First-principles data

compound & symmetry & system & functional & remark & result \\
\hline
single Co adatom on Ta(110) with Cr in a quarter of its top layer & - & - & PBEsol & not checked against measurements; functionals disagree on its spin; the added element's arrangement is assumed & lowest hopping diffusion barrier 0.990 eV; exchange-mechanism migration barrier of the adatom at the surface 0.323 eV \\
defect complex of an oxygen vacancy and an added nitrogen atom near the a-HfO$_{2}$/a-In$_{2}$O$_{3}$ heterointerface & - & 1.0 Å into the amorphous HfO2 from interface 1 & HSE06 & one site in one model; the defect moves or rebonds away from this site; includes a wider rearrangement of the stack; this method missed its lab check & E$_{t}$ − E$_{v}$ (+5/+4), a-In$_{2}$O$_{3}$ 1.28 eV; E$_{t}$ − E$_{v}$ (+4/+2), a-In$_{2}$O$_{3}$ 1.70 eV \\
bare Ir(111) & - & ordered monolayer of the phosphonic acid C8H19O3P (R-PO(OH)2 → RPO3* + H2, R = octyl) & BEEF-vdW on rev-vdW-DF2 geometries & this kind of calculation missed its lab check & packing density with the lowest energy per molecule among 3.93, 4.49 and 5.24 3.93 molecules/nm² \\
hexagonal titanium diboride & P6/mmm & vacancy-assisted Zr migration, on Ti's site, paired with a vacancy of Ti & r²SCAN & - & Bader atomic charge of zirconium in the transition-state configuration 1.64 e; transition-state zirconium magnetic moment 0 μB; relaxation volume ΔV$_{rel}$ at the transition state 8.3 Å^3; shortest Zr–B separation in the transition-state geometry 2.18 Å; shortest Zr–Ti separation in the transition-state geometry 2.72 Å \\
AlN(10-10) with one NH$_{2}$ on each surface Al atom and one H on each surface N atom & - & Cl atom (in Cl3Ti; bonded to Ti; accepting 2 H bonds from N; one of 2 alike) of the adsorbed product of the step N-H* + TiCl4 → N-TiCl3* + HCl, coverage 1.08 per nm² & r²SCAN+rVV10 & the product may have lower forms & Cl–Ti bond length 2.43 Å; minimum H-to-acceptor distance in H-bonds accepted from nitrogen donors 2.23 Å; Δz above the uppermost heavy atom of the adsorbate-free surface 1.5 Å \\
gaseous WCl5(NiPr2)⁺ & - & doublet, cation of: pentachloro(diisopropylamido)tungsten & ωB97X-D3(BJ) & the ion is at best metastable & net Hirshfeld charge on the W atom 0.62 e; lowest Hirshfeld (stockholder) charge at any one chlorine centre -0.01 e; most positive chlorine Hirshfeld atomic charge 0.04 e; Hirshfeld charge of the NiPr₂ ligand 0.38 e; net Hirshfeld spin population at the W site -0.01; lowest Hirshfeld spin population among the chlorine atoms -0.01 \\
h-BN & P63/mmc & B on N's site next to Mg on B's site, at the measured lattice, charge 0, spin 1/2, about C1 symmetry, nucleus: N with 3 B at 1.45 to 1.47 Å, 2.52 Å from the atom with the most spin & DD-PBE0 on HSE06 geometries & the sign means little, as η is near 1 & ¹⁴N nuclear quadrupole coupling constant 0.29 MHz \\
Zn single atom + V_Te(top) + V_Te(bottom), same column, in free-standing 1H-MoTe$_{2}$ monolayer & - & - & r²SCAN+rVV10 & this method missed its lab check; at its deepest site the atom has taken the place of one Mo, which it pushed off & E$_{sheet}$ + E$_{free}$ atom − E$_{sheet}$+atom at the most stable site 1.11 eV; ΔE at the most stable site vs. bulk Zn 0.58 eV; most favorable site energy, adatom on the perfect sheet as reference -0.90 eV \\
organosilicate glass (SiCOH) with one methyl group to three Si (modelled as Si30C10O55H30) & - & reaction Si-O + HBr → Si-Br + H-O of one molecule with one Si-O bond, at one 1.61 Å bond picked as typical, with the attacked Si bonded to 4 O, and the leaving O to 2 Si at an angle of 138° to the bond & r²SCAN on r²SCAN+rVV10 geometries & not checked against measurements; the glass is a bond-switching model & E(pre-reaction complex) − E(empty glass) − E(free molecule) -0.22 eV \\
Ta-for-N substitution at one site 2.1 Å below the TiN(100) surface & - & Ta relaxes off the site & BEEF-vdW on rescaled rev-vdW-DF2 geometries & the same calculation in rev-vdW-DF2 missed its lab check on pure metals; metastable, as a structure with a displaced host atom lies over 1 eV lower & ΔE$_{sub}$ for Ta replacing N, bulk Ta and gas-phase NH$_{3}$ − 3/2 H$_{2}$ references 11.36 eV; energy of segregation from the corresponding site 4.3 Å deep to this site (negative if favorable) 0.38 eV \\
bare MgO(100) & - & C atom (bonded to O and Mo; one of 5 alike) of intact adsorbed Mo(CO)6, coverage 0.71 per nm² & PBEsol ΔSCF on r²SCAN+rVV10 geometries & not checked against measurements; a bond of the surface opens; less sure, as electrons probably drifted into a level that the hole pulls down & C 1s XPS chemical shift vs. C bonded to O and Mo in gaseous molybdenum hexacarbonyl -2.27 eV \\
HfO$_{2}$ (amorphous, surface OH: 6.7 nm⁻²) & - & band of the Mo-O stretch of O bonded to Mo (one mode per cell) at the reacting site after the step O-H* + MoO2Cl2 → O-MoO2Cl* + HCl, 1.2 nm² cell & PBEsol & one small patch, and a learned potential made the glass; the product may have lower forms & mean bond length ⟨r⟩ of the stretching bonds 1.684 Å \\
gallium nitride & - & In atom occupying a Ga lattice site adjacent to a missing N atom, charge +2, spin 1/2, about Cs symmetry, nucleus: Ga with 4 N at 1.92 to 2.01 Å, 5.19 Å from the atom with the most spin & r²SCAN on HSE06 geometries & rough, as it's sensitive to the k-mesh; the isotropic part lacks core polarization; in a test radical the isotropic part was over 25% off the all-electron value & Fermi contact term for ⁶⁹Ga 20.6 MHz; b(⁶⁹Ga) (axial hf term, A∥ = a + 2b) 1.71 MHz \\
rearranged bare (0001)-oriented beta-Si$_{3}$N$_{4}$ surface after adsorbing 2.7 × 10¹⁴ H atoms/cm² & - & reaction H(g) → H(surface), 1.50 nm² cell & r²SCAN+rVV10 & not checked against measurements; its edge-sharing tetrahedra may be unusually reactive & mean ΔE$_{rxn}$ from zero up to this coverage -3.76 eV \\
cubic BN (F-43m) doped with C on 1.56% of the N sites (1.3×10²¹ cm⁻³) & - & periodic array of neutral dopants, at the undoped r2SCAN lattice, site symmetry 3m, no spin-orbit coupling & HSE06 on r²SCAN geometries & not checked against measurements; another form is close in energy, and other methods may prefer it & net magnetisation per impurity atom 1 μB; C local moment 0.25 μB; magnetic moment on the ligands of C 0.12 μB \\
β-gallium oxide & C2/m & Zn atom occupying a Ga lattice site adjacent to H at an interstitial site, in its lowest form at each charge & HSE06 & not checked against measurements & relaxation volume of the defect with charge 0 5.1 Å^3; slope of the defect formation energy versus biaxial strain in the (001) plane (tensile positive) for charge state 0 -55 meV/%; dE_f/dε (uniaxial stress ∥ [100], tensile ε > 0, q = 0) -20 meV/% \\
PH$_{3}$ adsorbed on fluorinated bixbyite In$_{2}$O$_{3}$(111) with 10.1 F per nm² & - & coverage 0.56 per nm², intact & r²SCAN+rVV10 & electrons probably enter the slab's conduction band, so it's sensitive to the cell and method; a lower structure may have been missed; one of several forms of this termination & dispersion component of the adsorption energy from the nonlocal correlation functional -0.21 eV; change in zero-point energy upon adsorption 0.20 eV; highest harmonic ν̃ of the adsorbate 2559 1/cm \\
C on O's site near the interface of amorphous SiO2 on amorphous InGaZnO4 (model 2) & - & 6.6 Å into the amorphous InGaZnO4 from interface 1 & r²SCAN & one site in one model; one charge is only metastable; the glass itself may hold the carrier; includes a wider rearrangement of the stack; an unsure charge correction; the same calculation in HSE06 missed its lab check & E$_{t}$ − E$_{v}$ (+6/+4), a-InGaZnO$_{4}$ 1.63 eV \\
Si$_{0.5}$Ge$_{0.5}$(100)-p(2×2) (clean, buckled dimers) & - & one impact of a neutral 5 eV H atom, incident along the normal, aimed at a point 0.1 Å from the highest Si atom, on a line that passes 0.10 Å from Si 0.9 Å below the top and 1.97 Å from Ge 3.1 Å below the top, slab at 0 K, depths below the host's highest atom, negative above it & r²SCAN molecular dynamics & one trajectory, not a mean & depth of the incident particle at 0.3 fs -2.11 Å; depth of the incident particle at 2.3 fs -1.48 Å; depth of the incident particle at 4.2 fs -0.84 Å; depth of the incident particle at 6 fs -0.22 Å; depth of the incident particle at 6.9 fs -0.02 Å; depth of the incident particle at 9.1 fs -0.47 Å \\
amorphous In-Ga-Zn-O (In:Ga:Zn = 1:4:1) & - & O atom (bonded to 2 In, 1 Ga and 1 Zn; 3.26 Å from the defect) at interstitial H (charge -1; as a hydroxyl; nearest metals Ga at 2.5 Å, In at 2.7 Å, In at 2.8 Å, In at 3.2 Å and Ga at 3.2 Å) & r²SCAN & such values missed their lab check; a learned potential made the glass; metals trap two of the electrons, and in HSE06 such forms are almost never as stable as charge +1 & C_Q (e²qQ/h) of ¹⁷O -3.04 MHz; quadrupolar asymmetry parameter η$_{Q}$ 0.58 \\
HfOF$_{2}$ in amorphous form & - & top Hf atom (originally bonded to 6 F) carrying 2 HCOO (the surface has 2 F fewer), 1.39 nm² cell & r²SCAN+rVV10 & a state may be metastable; one site of one small amorphous model & net Bader charge on the Hf atom 2.90 e; summed ligand Bader charge -1.39 e; outward displacement of the Hf atom -0.03 Å; smallest bond length linking the hafnium atom to the surface 2.01 Å; number of bonds still linking the Hf atom to the surface 4 \\
hydroxylated α-Al2O3(0001), with 15.3 bridging OH per nm² & - & ordered monolayer of the aminosilane C15H33NSi (O-H* + R-SiMe2(NMe2) → O-SiMe2R* + HNMe2, R = undec-10-enyl) & rev-vdW-DF2 & not checked against measurements; a small difference, which magnifies errors & differential reaction energy per molecule from 2.04 to 2.56 molecules/nm² (negative = favorable) -0.7 eV; differential reaction energy per molecule from 2.56 to 3.41 molecules/nm² (negative = favorable) 2.5 eV \\
amorphous In-Ga-Zn-O (In:Ga:Zn = 2:1:2) & - & Ga atom (neighbours O at 1.89, 1.92, 1.92 and 1.98 Å; H at 1.75 Å; nearest metal Ga at 2.98 Å; 1.75 Å from the defect) at interstitial H (charge -1; as H on metal; nearest metals Ga at 1.7 Å, In at 1.8 Å, Zn at 3.0 Å, In at 3.0 Å and Zn at 3.1 Å) & HSE06 on r²SCAN geometries & such values missed their lab check; a learned potential made the glass; usually not the lowest form at this charge; includes a lasting rearrangement of the glass & C_Q(⁷¹Ga) 17.3 MHz; quadrupolar asymmetry parameter η$_{Q}$ 0.19 \\
orthorhombic zirconium disilicide & Cmcm & single additional Cl atom, having taken the site of one Si, which it pushed off & LAK + defect scattering theory & not checked against measurements; a host atom left its site as it relaxed; another form has nearly the same energy & isotropic average of the dilute-limit defect resistivity per at.% 70.7 μΩ cm per at.% \\